Computed values

According to r2SCAN+D3(BJ)-ATM, trigonal F6K2Sn (P-31m) has a formation energy of -2.98 eV per atom.

According to r²SCAN, fluorite CaF2 has a formation energy of -4.25 eV per atom. Experimentally, CaF2 (Fm-3m) has a formation enthalpy of -1220 kJ/mol, or -4.215 eV/atom (298 K).